Computed values

Crystal; Space group; Case; Functional; Remark; Result
AlInPd2; Fm-3m; -; DFT (LDA); -; "mean density of states in a window of roughly ±0.2 eV centred on EF 0.308 states/eV per atom; energy difference ΔE with respect to the P4/mmm phase 64.78 meV per atom"
Cu2VNbGe4; P4mm; -; DFT (LDA); -; mean density of states in a window of roughly ±0.2 eV centred on EF 0.317 states/eV per atom
Pt2Ru; P-3m1; -; r²SCAN-L; -; "mean density of states in a window of roughly ±0.2 eV centred on EF 1.357 states/eV per atom; average Fermi velocity 3.861 10⁵ m/s"
W3Ta; P4/mmm; -; r²SCAN+rVV10; -; "mean density of states in a window of roughly ±0.2 eV centred on EF 0.352 states/eV per atom; average Fermi velocity 7.833 10⁵ m/s"
Hf3C2O; P-3m1; -; DFT-r2SCAN; -; mean density of states in a window of roughly ±0.2 eV centred on EF 0.247 states/eV per atom
RhIr5Si4; C2/m; +1.2% biaxial strain in the (001) plane; optB88-vdW; -; mean density of states in a window of roughly ±0.2 eV centred on EF 0.231 states/eV per atom
WC-type ruthenium monoboride; -; -; TPSS; -; "mean density of states in a window of roughly ±0.2 eV centred on EF 0.270 states/eV per atom; average Fermi velocity 6.730 10⁵ m/s"
ReNbSeTe3; P3m1; -; PBEsol+SOC; -; "mean density of states in a window of roughly ±0.2 eV centred on EF 0.801 states/eV per atom; largest magnitude of the atomic orbital moment μL 0.043 μB"
ScYSb; P4/nmm; -; vdW-DF-cx; -; mean density of states in a window of roughly ±0.2 eV centred on EF 0.866 states/eV per atom
Cu3PS4; P-43m; on the lattice of Cu3PSe4; DFT-PBEsol; -; mean density of states in a window of roughly ±0.2 eV centred on EF 0.315 states/eV per atom
VHfTi2Ge2; P-4m2; -; vdW-DF3-opt2; -; mean density of states in a window of roughly ±0.2 eV centred on EF 0.866 states/eV per atom
Ga5N4Sb; Imm2; -; DFT-PBEsol; -; mean density of states in a window of roughly ±0.2 eV centred on EF 0.112 states/eV per atom
MoP2 (molybdenum diphosphide); Cmc21; +4.5% shear strain between [001] and [010]; DFT-HSE06; -; "mean density of states in a window of roughly ±0.2 eV centred on EF 0.116 states/eV per atom; strain energy 15.86 meV per atom; shear stress 7.816 GPa"
V4TaZr; F-43m; -; DFT-HSE06; -; "mean density of states in a window of roughly ±0.2 eV centred on EF 1.514 states/eV per atom; elastic tensor component C11 100.4 GPa; elastic tensor component C12 225.8 GPa; elastic tensor component C44 -49.28 GPa"
CuRuHf2; Fm-3m; +1.6% uniaxial strain along [110], other dimensions held; DFT-r2SCAN; -; "mean density of states in a window of roughly ±0.2 eV centred on EF 0.682 states/eV per atom; average Fermi velocity 3.781 10⁵ m/s; strain energy 3.248 meV per atom; σ (uniaxial, tension positive) 3.784 GPa"
InHfTaC; P-3m1; on the lattice of TaNbInC; DFT-r2SCAN; -; mean density of states in a window of roughly ±0.2 eV centred on EF 0.270 states/eV per atom
CGe2Si5; R3m; -; DFT (LDA); -; mean density of states in a window of roughly ±0.2 eV centred on EF 0.090 states/eV per atom
V3SnCGe3; P3m1; on the lattice of SnSi3CGe3; rMS-RPBEl; doubtful: the cell isn't fully relaxed; "mean density of states in a window of roughly ±0.2 eV centred on EF 0.498 states/eV per atom; spin polarization near the Fermi level 74.73 %; largest on-site spin moment 1.594 μB"
ZnIr3; P4/mmm; -; SCAN; -; "mean density of states in a window of roughly ±0.2 eV centred on EF 0.630 states/eV per atom; average Fermi velocity 5.467 10⁵ m/s"
AlFeCuMo; P4mm; -; DFT-HSE06; -; "mean density of states in a window of roughly ±0.2 eV centred on EF 0.369 states/eV per atom; average Fermi velocity 4.933 10⁵ m/s"
NiZn2; P-3m1; -; DFT-PBEsol; -; "mean density of states in a window of roughly ±0.2 eV centred on EF 0.606 states/eV per atom; average Fermi velocity 4.850 10⁵ m/s"
Ta3In; Pm-3n; at 6 GPa; DFT (LDA); -; mean density of states in a window of roughly ±0.2 eV centred on EF 1.406 states/eV per atom
WTiN; Imma; -; DFT-r2SCAN; -; "mean density of states in a window of roughly ±0.2 eV centred on EF 0.485 states/eV per atom; direction-averaged Drude plasma frequency 4.098 eV; ρ × λ (directional average) 12.85 10⁻¹⁶ Ω m²"
Ga2TiZn; P4/mmm; -; DFT-PBEsol; -; "mean density of states in a window of roughly ±0.2 eV centred on EF 0.273 states/eV per atom; average Fermi velocity 7.077 10⁵ m/s"
Heusler SnPd2Hf; Fm-3m; -; BEEF-vdW; -; "mean density of states in a window of roughly ±0.2 eV centred on EF 0.409 states/eV per atom; average Fermi velocity 5.180 10⁵ m/s; elastic tensor component C11 139.2 GPa; elastic tensor component C12 141.8 GPa; elastic tensor component C44 65.07 GPa"
CuRhHfSi2; I-4m2; -; DFT-HSE06; -; mean density of states in a window of roughly ±0.2 eV centred on EF 0.296 states/eV per atom
L12 Ni3Ge; -; -; DFT (LDA); doubtful: the average over energy may be far from the value at the Fermi level itself, and can even change the other way; mean density of states in a window of roughly ±0.2 eV centred on EF 0.563 states/eV per atom
Zn3Pd; Cmcm; -; AM05; -; mean density of states in a window of roughly ±0.2 eV centred on EF 0.317 states/eV per atom
GaAlMn2LaC; P4mm; -; DFT-PBEsol; -; "mean density of states in a window of roughly ±0.2 eV centred on EF 0.516 states/eV per atom; spin polarization near the Fermi level -23.39 %; G_Hill 103.5 GPa; Young's modulus E in the Hill approximation 250.1 GPa; elastic tensor component C11 318.6 GPa; elastic tensor component C12 94.51 GPa"
Ni2PdIn; P4/mmm; on the lattice of Ni2AuIn; DFT-HSE06; -; "mean density of states in a window of roughly ±0.2 eV centred on EF 0.346 states/eV per atom; spin polarization near the Fermi level -24.98 %; largest on-site spin moment 0.885 μB"
NbMo5PtIr; Pmm2; -; AM05; -; mean density of states in a window of roughly ±0.2 eV centred on EF 1.201 states/eV per atom
Ru4Ti; I4/m; -; DFT-PBEsol; -; "mean density of states in a window of roughly ±0.2 eV centred on EF 1.158 states/eV per atom; G_Hill 121.4 GPa; Young's modulus E in the Hill approximation 317.9 GPa; elastic tensor component C11 411.8 GPa; elastic tensor component C12 209.1 GPa; elastic tensor component C13 212.0 GPa"